Simulation summary

With HSE06 ΔSCF on r²SCAN+rVV10 geometries, we obtain for a surface Hf atom (bonded to 6 O, and to I of the adsorbate; 1.5 Å below the adsorbate-free surface's top heavy atom) beside the adsorbed product of the step O-HfI3* + H2O → O-HfI2(OH)* + HI (earlier: HfI4 binds at O-H and loses I as HI) on hydroxylated (1̄11) face of monoclinic-phase HfO₂ bearing 2.3 terminal and 2.3 bridging OH groups per square nanometer (coverage 0.76 per nm²) (remark: its lab check passed, but had no case like this; its calibration, in a metal, may not carry over; the product may have lower forms; less sure for a transition metal in a compound) a core-level Hf 4f7/2 binding energy (from the vacuum level of the adsorbate-free surface, calibrated to one measured line) of 21.61 eV.
With PBEsol ΔSCF on r²SCAN+rVV10 geometries, we obtain for a Hf atom (in C9H21HfO3; bonded to 3 O, and to 2 O of the surface) of the adsorbed product of the step O-H* + Hf(OiPr)4 → O-Hf(OiPr)3* + iPrOH on α-cristobalite SiO₂(101) with 4.9 Q³ silanols/nm² (coverage 0.61 per nm²) (remark: its lab check passed, but had no case like this; its calibration, in a metal, may not carry over; the product may have lower forms; less sure for a transition metal in a compound) a core-level Hf 4f7/2 binding energy (from the vacuum level of the adsorbate-free surface, calibrated to one measured line) of 21.59 eV.
With PBEsol ΔSCF on r²SCAN+rVV10 geometries, we obtain for a Hf atom (bonded to 3 N and 5 C) of intact adsorbed HfCp(NMe2)3 on clean NiAl(110) (coverage 1.08 per nm²) (remark: its lab check passed, but had no case like this; its calibration, in a metal, may not carry over; the hole is probably overscreened in this small cell; a charge-transfer final state, so the main line may lie higher; less sure for a transition metal in a compound) a core-level Hf 4f7/2 binding energy (from the Fermi level, calibrated to one measured line) of 16.03 eV.
Calculations on a Hf atom (bonded to 4 O, and to O of the surface) of intact adsorbed Hf(OiPr)4 on hydroxylated α-Al2O3(0001), with 15.3 bridging OH per nm² (coverage 0.73 per nm²) with r²SCAN ΔSCF on r²SCAN+rVV10 geometries (remark: its lab check passed, but had no case like this; its calibration, in a metal, may not carry over; less sure for a transition metal in a compound) yield a core-level Hf 4f7/2 binding energy (from the vacuum level of the adsorbate-free surface, calibrated to one measured line) of 20.73 eV.